With DFT (r2SCAN), we obtain for ordered Ta0.75Nb0.25C (Cmmm) a worst-axis resistivity scaling figure of merit ρ_0 × λ of 8.70 ×10⁻¹⁶ Ω m².